Simulation summary

InSc4GeC2 (P-6m2), (11-20) face, 6.6 Å film; LDA; density of states within about 0.2 eV of the Fermi energy 0.422 states/eV per atom
MoTa3As3P (Cm), (010) face, 5.0 Å film; HSE; density of states within about 0.2 eV of the Fermi energy 0.279 states/eV per atom
InAuSc, (11-20) surface slab, about 9 Å thick, with Ga for the outermost In; HSE; density of states within about 0.2 eV of the Fermi energy 0.666 states/eV per atom
NiSe2 (P-3m1), sheet, 3 layers; LDA (VWN); density of states within about 0.2 eV of the Fermi energy 0.521 states/eV per atom
Zn5Sc4Ca (P4/mmm), (110) face, 9.5 Å film; GGA-PBEsol; density of states within about 0.2 eV of the Fermi energy 0.978 states/eV per atom
Ag4CuIn (P4/mmm), (110) surface, 4.2 Å film; HISS (remark: doubtful); density of states within about 0.2 eV of the Fermi energy 0.337 states/eV per atom
SnPdMgLi (F-43m), (110) face, 4.5 Å film; LDA; density of states within about 0.2 eV of the Fermi energy 0.451 states/eV per atom
Nb2Ta2C3, (11-20) surface slab, about 8 Å thick (on the ordered crystal's own axes); GGA-PBEsol; density of states within about 0.2 eV of the Fermi energy 0.593 states/eV per atom
Sn4AuNi2 (R-3m), (10-11) face, 7.2 Å film; SG4; density of states within about 0.2 eV of the Fermi energy 0.434 states/eV per atom
Ni3GeSi2, (001) surface slab, about 8 Å thick ({101} on the underlying tetragonal axes), with Co for the outermost Ni; GGA-PBEsol; density of states within about 0.2 eV of the Fermi energy 0.573 states/eV per atom; spin polarisation in the vicinity of the Fermi level -22.58 %; largest on-site spin moment 0.663 μB
HfTaB4 (P6/mmm), (11-20) surface, 7.8 Å film; r²SCAN; density of states within about 0.2 eV of the Fermi energy 0.198 states/eV per atom
Al4Ti2Y (I4/mmm); rMS-RPBEl; density of states within about 0.2 eV of the Fermi energy 0.920 states/eV per atom